First-principles data

r2SCAN+rVV10 run on α-cristobalite SiO2(101) surface with 4.9 single silanols/nm², etch step (*O)2SiF2 + HBr(g) → (*O)SiBrF2 + *OH (HBr breaking the Si-O back bond; once the site has reacted with 1 HF), 1.63 nm² surface cell finished: position of the slab's highest filled level prior to reaction, with the vacuum level set to zero = -8.20 eV, energy of the lowest unoccupied state of the initial slab, referenced to vacuum = -1.59 eV, change in surface-normal dipole per cell at the TS vs. the pre-reaction surface (outward positive) = -0.30 e Å
r2SCAN run on O interstitial in amorphous InGaZnO4 (cooling rate 270 K/ps), at a site where it rests at charge 0 as a peroxide ion, with O bonded to Ga at 1.95 Å, Zn at 2.02 Å, and O bonded to Zn at 1.95 Å, In at 2.15 Å, Fermi level at the conduction band minimum, against ½O2 (remark: a learned potential made the glass; not checked against measurements, and a related check on crystals missed; one site in one model) finished: E_form, charge state 0 = 0.56 eV, E_form, charge state -2 = -1.18 eV
r2SCAN + T-matrix and Boltzmann transport run on monoclinic hafnium dioxide (space group P21/c), Ni_i, N_defect = 1e20 cm^-3, charge state +2, free-carrier scattering omitted (remark: this method missed its lab check on dopants that give free carriers; the defect's scattering is probably a little low; the host's anharmonic force constants fit less well than usual) finished: ⟨τph-def⁻¹⟩ at 1.5 THz = 3.3 ns⁻¹, ⟨τph-def⁻¹⟩ at 2 THz = 8.2 ns⁻¹, ⟨τph-def⁻¹⟩ at 3 THz = 42 ns⁻¹, ⟨τph-def⁻¹⟩ at 4 THz = 73 ns⁻¹, ⟨τph-def⁻¹⟩ at 6 THz = 110 ns⁻¹, ⟨τph-def⁻¹⟩ at 8 THz = 93 ns⁻¹
transition-state theory on optB88-vdW//r2SCAN+rVV10 run on H/Ru(0001) (θ = 1 ML, fcc hollows), (cyclopentadienyl)tris(dimethylamido)hafnium adsorbed, 1.01 nm² supercell (remark: not checked against measurements; a lower, reacted state exists; another reaction may be faster) finished: Arrhenius activation energy for molecular desorption (250 °C) = 1.02 eV, log10 of the rate constant for non-dissociative desorption in s⁻¹ at 150 °C = 6.9, log10 of the rate constant for non-dissociative desorption in s⁻¹ at 250 °C = 9.3, log10 of the rate constant for non-dissociative desorption in s⁻¹ at 350 °C = 10.9, log10 of the rate constant for non-dissociative desorption in s⁻¹ at 450 °C = 12.0
PBEsol on r2SCAN geometries run on an extra Cu atom in amorphous GeS2, charge -1, Fermi level at mid-gap, mean over cells' lowest sites (remark: not checked against measurements; a learned potential made the glass; the guest binds to a flaw of the glass in some cells) finished: insertion energy relative to bulk Cu = -0.24 eV, incorporation energy relative to an isolated Cu atom = -4.31 eV